First-principles data

Formula; Space group; Theory; Volume [Å³ per atom]
orthorhombic SnSi4C3Ge2; Imm2, orthorhombic; r2SCAN+rVV10; 16.0